[transition-state theory on optB88-vdW//r2SCAN+rVV10] methylated amorphous SiO2 (a model of SiOCH), with 2.8 Si-CH3 and 1.4 OH per nm², reaction [C4H9O3P]H* + Ru(EtCp)(dmpd) → [C4H9O3P]Ru(EtCp)* + Hdmpd (Ru(EtCp)(dmpd) = (2,4-dimethylpentadienyl)(ethylcyclopentadienyl)ruthenium) at a full inhibitor layer of butylphosphonic acid (bound by BuPO3H2 + OH* → PC4H10O3* + H2O; 0.7 per nm²), 1.45 nm² cell, gas at 10 Pa (remark: not checked against measurements; from a constrained structure, not a true saddle; one patch of a glass that a learned potential made; the slab may have a lower form; the top may be a constrained point on the way into the layer; with estimated vibrations): log10 k_fwd (k_fwd in s⁻¹, adsorbed reactant) at 250 °C = -1.7, base-10 logarithm of the reverse rate coefficient in s⁻¹ at 250 °C = 3.8, log10 of the reaction probability at 250 °C = -10.9
[transition-state theory on optB88-vdW//r2SCAN+rVV10] product state of O-H* + Mo(C6H6)2 → O-Mo(C6H6)(C6H6·H)* on amorphous Ta2O5 with 4.7 OH per nm², reaction Mo(C6H6)(C6H6·H)* + H2 → Mo(C6H6·H)(H2)* + C6H6 (with the co-reactant's H-H bond parted), 10 Pa gas pressure, 1.27 nm² cell (remark: not checked against measurements; a lower path may exist; from a constrained structure, not a true saddle; one patch of a glass that a learned potential made; the slab has a lower form; with estimated vibrations): log10 of the site-normalised net rate (s⁻¹) at 150 °C, parallel reactions not considered = -7.5, log10 of the site-normalised net rate (s⁻¹) at 250 °C, parallel reactions not considered = -5.2, log10 of the site-normalised net rate (s⁻¹) at 350 °C, parallel reactions not considered = -3.7, log10 of the site-normalised net rate (s⁻¹) at 450 °C, parallel reactions not considered = -2.6
[r2SCAN+rVV10] clean platinum (111) surface, reaction C5H7O2* + H2O → Hacac + OH* at a full inhibitor layer of acetylacetone (enol) (bound by Hacac → C5H7O2* + ½ H2; 2.4 per nm²), surface cell area 1.67 nm² (remark: this method missed its lab check on layers' densities and losses; a higher saddle may lie on the way): activation barrier from the adsorbed state = 1.53 eV, E_TS − E(separated reactants) = 1.07 eV
[rev-vdW-DF2//r2SCAN+rVV10] amorphous Si3N4 slab terminated by F (4.3 per nm²) and NH (4.3 per nm²), tricarbonyl(2,3-dimethylbutadiene)ruthenium adsorbed, surface cell area 1.16 nm² (remark: not checked against measurements; one patch of a glass that a learned potential made; the slab has a lower form): E_ads of the molecule (negative = bound) = -0.69 eV
[transition-state theory on rev-vdW-DF2//r2SCAN+rVV10] amorphous MoO3 with 4.1 OH/nm² (model of the native oxide on Mo), reaction O-H* + Ru(EtCp)(dmpd) → O-Ru(EtCp)* + Hdmpd (Ru(EtCp)(dmpd) = (2,4-dimethylpentadienyl)(ethylcyclopentadienyl)ruthenium), 10 Pa gas pressure, 1.46 nm² cell (remark: this method missed its lab check on sticking probabilities; an electron probably moves on adsorption; an upper limit; from a constrained structure, not a true saddle; its electronic state is in doubt; one patch of a glass that a learned potential made; the adsorbed molecule is an ion; with estimated vibrations): activation energy of the reaction from the adsorbed state, from the local Arrhenius slope at 250 °C = 0.80 eV, log10 k_fwd (k_fwd in s⁻¹, adsorbed reactant) at 250 °C = 4.1
[ωB97M-V//r2SCAN+rVV10] m-ZrO2(-111) hydroxylated with 4.5 bridging OH nm⁻², reaction [C2H3O2]* + HfCl4 → Cl* + [C2H3O2]HfCl3* at a full inhibitor layer of acetic acid (bound by AcOH + OH* → C2H3O2* + H2O; 4.5 per nm²), less one molecule per cell,, surface cell area 1.33 nm² (remark: not checked against measurements; in the adsorbed product the ligand only bridges to the surface): ΔE_rxn (separated reactants → adsorbed products) = -2.88 eV
[transition-state theory on optB88-vdW//r2SCAN+rVV10] clean copper (110) surface, RuO4 adsorbed, 10 Pa gas pressure, 1.08 nm² cell (remark: not checked against measurements): common logarithm of the fraction of sites occupied by the intact molecule at equilibrium at 250 °C, disregarding reactions = 0.0
[rev-vdW-DF2//r2SCAN+rVV10] Si(100)-(2×1), with one NH2 and one H on each dimer, and every NH2 on the same side of the row, MoO2Cl2 adsorbed on a full inhibitor layer of butanethiol (bound by BuSH + NH2* → C4H9S* + NH3; 3.4 per nm²), 1.18 nm² cell (remark: not checked against measurements): E_ads of the molecule (negative = bound) = -0.34 eV
[transition-state theory on optB88-vdW//r2SCAN+rVV10] clean TiC(100) surface, reaction Ru(tmm)(CO)3 → C7H5O3Ru* + H* (by C-H scission; Ru(tmm)(CO)3 = tricarbonyl(trimethylenemethane)ruthenium), 10 Pa gas pressure, 1.21 nm² cell (remark: r2SCAN+rVV10 missed its lab check on sticking probabilities; a lower, reacted state exists; the product can fall back, so it assumes a further step that takes 1 s; with estimated vibrations): log10 of the site-normalised net rate (s⁻¹) at 150 °C, parallel reactions not considered = -17.2, log10 of the site-normalised net rate (s⁻¹) at 250 °C, parallel reactions not considered = -16.6, log10 of the site-normalised net rate (s⁻¹) at 350 °C, parallel reactions not considered = -16.6, log10 of the site-normalised net rate (s⁻¹) at 450 °C, parallel reactions not considered = -16.6
[transition-state theory on r2SCAN+rVV10] clean TiN(100) surface, Mo(CO)6 adsorbed on a full inhibitor layer of acetylacetone (enol) (bound by Hacac → C5H7O2* + ½ H2; 3.4 per nm²), 10 Pa gas pressure, 1.78 nm² cell (remark: not checked against measurements; its electronic state is in doubt; with estimated vibrations): common logarithm of the fraction of sites occupied by the intact molecule at equilibrium at 250 °C, disregarding reactions = -9.6
[transition-state theory on ωB97M-V//r2SCAN+rVV10] HfO2 (amorphous, bare surface), reaction Ru(tmm)(CO)3 → Ru(tmm)(CO)2* + CO (Ru(tmm)(CO)3 = tricarbonyl(trimethylenemethane)ruthenium) at a full inhibitor layer of butanethiol (bound by BuSH → C4H9S* + H*; 0.8 per nm²), 10 Pa gas pressure, 1.19 nm² cell (remark: not checked against measurements; from a constrained structure, not a true saddle; one patch of a glass that a learned potential made; with estimated vibrations): log10 of the site-normalised net rate (s⁻¹) at 150 °C, parallel reactions not considered = -13.6, log10 of the site-normalised net rate (s⁻¹) at 250 °C, parallel reactions not considered = -10.5, log10 of the site-normalised net rate (s⁻¹) at 350 °C, parallel reactions not considered = -8.9
[transition-state theory on optB88-vdW//r2SCAN+rVV10] O-Ru(C5H5)(CO)2*-bearing amorphous TiO2 (4.1 OH per nm²) from O-H* + Ru(C5H5)(C2H5)(CO)2 → O-Ru(C5H5)(CO)2* + C2H6, H2 adsorbed, 10 Pa gas pressure, 1.46 nm² cell (remark: not checked against measurements; one patch of a glass that a learned potential made): common logarithm of the fraction of sites occupied by the intact molecule at equilibrium at 250 °C, disregarding reactions = -7.7
[transition-state theory on r2SCAN+rVV10] bare Ru(0001), reaction [C5H7O2]* + HfCp2Me2 → Me* + [C5H7O2]Hf(C5H5)2Me* (HfCp2Me2 = bis(cyclopentadienyl)dimethylhafnium) at a full inhibitor layer of acetylacetone (enol) (bound by Hacac → C5H7O2* + ½ H2; 2.5 per nm²), 1.57 nm² cell, gas at 10 Pa (remark: not checked against measurements; other bonds change too; with estimated vibrations): activation energy of the reaction from the adsorbed state, from the local Arrhenius slope at 250 °C = 0.72 eV, log10 A (s⁻¹), reaction from the adsorbed state, 250 °C = 10.6, log10 k_fwd (k_fwd in s⁻¹, adsorbed reactant) at 250 °C = 3.6, base-10 logarithm of the reverse rate coefficient in s⁻¹ at 250 °C = -3.2, log10 of the reaction probability at 250 °C = -6.2
[transition-state theory on optB88-vdW//r2SCAN+rVV10] rutile SnO2(110) bearing 4.7 on-top (terminal) OH and 4.7 bridging OH per square nanometre, tetrakis(dimethylamido)hafnium adsorbed, surface cell area 1.29 nm² (remark: not checked against measurements; a lower, reacted state exists; an electron probably moves on adsorption; sensitive to the slab's thickness): Arrhenius activation energy of molecular desorption at 250 °C = 1.56 eV, lg(k_des/s⁻¹), molecular desorption, T = 150 °C = 2.2, lg(k_des/s⁻¹), molecular desorption, T = 250 °C = 5.8, lg(k_des/s⁻¹), molecular desorption, T = 350 °C = 8.2, lg(k_des/s⁻¹), molecular desorption, T = 450 °C = 9.9
[r2SCAN+rVV10] Al2O3 (amorphous, 7.2 surface F per nm²), MoCl5 adsorbed, surface cell area 1.11 nm² (remark: not checked against measurements; includes a rearrangement of the surface; one patch of a glass that a learned potential made; the adsorbed molecule has a nearly broken bond; the slab has a lower form): E_ads of the molecule (negative = bound) = -1.61 eV
[transition-state theory on rev-vdW-DF2//r2SCAN+rVV10] hydroxyl-covered wurtzite ZnO(0001) (bridging OH coverage 5.6 nm⁻²), MoCl5 adsorbed on a full inhibitor layer of aniline (bound by aniline + OH* → C6H6N* + H2O; 4.9 per nm²), less one molecule per cell,, surface cell area 1.44 nm² (remark: not checked against measurements; the adsorbed precursor is ionized, so this holds only at about one per cell; the polar slab has an unscreened field; with estimated vibrations): Arrhenius activation energy of molecular desorption at 400 °C = 0.68 eV, lg(k_des/s⁻¹), molecular desorption, T = 250 °C = 9.9, lg(k_des/s⁻¹), molecular desorption, T = 400 °C = 11.4, lg(k_des/s⁻¹), molecular desorption, T = 550 °C = 12.4
[transition-state theory on rev-vdW-DF2//r2SCAN+rVV10] clean tungsten (110) surface, dimethylbis(methylcyclopentadienyl)hafnium adsorbed on a full inhibitor layer of acetylacetone (enol) (bound by Hacac → C5H7O2* + ½ H2; 2.7 per nm²), 10 Pa gas pressure, 1.48 nm² cell (remark: not checked against measurements; with estimated vibrations): common logarithm of the fraction of sites occupied by the intact molecule at equilibrium at 250 °C, disregarding reactions = -9.7
[r2SCAN+rVV10] clean CoSi2(111) terminated by a Si-Co-Si trilayer, reaction MoO2Cl2 → MoO2Cl* + Cl* at a full inhibitor layer of (dimethylamino)trimethylsilane (bound by SiMe3(NMe2) → SiC5H14N* + H*; 2.7 per nm²), surface cell area 1.10 nm² (remark: the inhibitors move aside, over an unknown barrier): length of the reacting Mo–Cl bond in the transition-state structure = 2.60 Å, length of the reacting Mo–Si bond in the transition-state structure = 2.59 Å, length of the reacting Cl–Si bond in the transition-state structure = 2.40 Å
[transition-state theory on r2SCAN+rVV10 (no better than guessing on published processes)] bare cubic TaN(100), distorted versus amorphous SiO2 with 4.1 OH per nm², initial uptake of MoO2Br2 with no inhibitor, precursor gas at 10 Pa (remark: this method missed its lab check on sticking probabilities; first steps on ideal surfaces, not a film's selectivity; one patch of a glass that a learned potential made; the limits are for a further step that takes 1 s or no time; the slab has a lower form; this approach missed its lab check on selectivity; uptake on TaN(100) may be too high): log₁₀ of uptake rate on TaN(100) over SiO2 (lower limit, 250 °C) = 2.2, log₁₀ of uptake rate on TaN(100) over SiO2 (lower limit, 400 °C) = 2.8, log₁₀ of uptake rate on TaN(100) over SiO2 (lower limit, 550 °C) = 3.2, upper bound of the log10 uptake-rate ratio of TaN(100) to SiO2 at 250 °C = 4.6, upper bound of the log10 uptake-rate ratio of TaN(100) to SiO2 at 400 °C = 4.7, upper bound of the log10 uptake-rate ratio of TaN(100) to SiO2 at 550 °C = 4.7
[r2SCAN+rVV10] clean molybdenum (110) surface, MoO2Cl2 adsorbed on a full inhibitor layer of benzoic acid (bound by PhCOOH → C7H5O2* + ½ H2; 2.0 per nm²), less one molecule per cell,, surface cell area 1.54 nm²: closest O···Mo contact, O of the molecule to Mo of the surface = 2.04 Å, d_min(Mo_mol–Mo_surf) = 2.29 Å, vertical position of the precursor's Mo atom relative to the topmost non-hydrogen atom of the unperturbed layer, positive above = -0.5 Å, q_Bader of the adsorbed molecule = -2.51 e
[transition-state theory on HSE06-D3(BJ)//r2SCAN+rVV10] hydrogen-passivated Si0.5Ge0.5(100)-(2×1) surface with a single H on every dimer atom, reaction Ge-H* + SiCl4 → Ge-SiCl3* + HCl, 10 Pa gas pressure, 1.22 nm² cell (remark: r2SCAN+rVV10 missed its lab check on sticking probabilities; one random arrangement of the alloy; other bonds change too; with estimated vibrations): log10 of the site-normalised net rate (s⁻¹) at 150 °C, parallel reactions not considered = -16.4, log10 of the site-normalised net rate (s⁻¹) at 250 °C, parallel reactions not considered = -13.2, log10 of the site-normalised net rate (s⁻¹) at 350 °C, parallel reactions not considered = -11.0, log10 of the site-normalised net rate (s⁻¹) at 450 °C, parallel reactions not considered = -9.3
[optB88-vdW//r2SCAN+rVV10] clean WC(0001) (W-terminated), reaction Hf(NEtMe)4 → Hf(NEtMe)3* + NEtMe* (Hf(NEtMe)4 = tetrakis(ethylmethylamido)hafnium), surface cell area 0.88 nm² (remark: r2SCAN+rVV10 missed its lab check on barriers; crowded by its periodic images): E_TS − E(separated reactants) = -2.72 eV
[transition-state theory on r2SCAN+rVV10] bare cubic TaN(100), distorted, reaction Hf(NEtMe)4 → C12H31HfN4* + H* (by C-H scission, with the H going to the surface's N; Hf(NEtMe)4 = tetrakis(ethylmethylamido)hafnium), 1.54 nm² cell, gas at 10 Pa (remark: this method missed its lab check on sticking probabilities; a structure isn't fully relaxed; the ideal slab's distortion is peculiar to this cell; with estimated vibrations): log10 A (s⁻¹), reaction from the adsorbed state, 250 °C = 12.3, log10 k_fwd (k_fwd in s⁻¹, adsorbed reactant) at 250 °C = 3.9
[transition-state theory on optB88-vdW//r2SCAN+rVV10] hydroxylated hexagonal La2O3(0001), with 10.0 OH per nm², reaction [C6H6N]* + HfCl4 → Cl* + [C6H6N]HfCl3 at a full inhibitor layer of aniline (bound by aniline + OH* → C6H6N* + H2O; 3.3 per nm²), 1.20 nm² cell, gas at 10 Pa (remark: not checked against measurements; in the adsorbed product the ligand only bridges to the surface; other bonds change too; the slab has a lower form; the surface has many forms, and lower ones may exist; with estimated vibrations): Arrhenius-form activation energy for release of the gaseous product from the surface at 250 °C = 1.38 eV, log10(k_des/s⁻¹) of the gaseous product at 250 °C = 7.4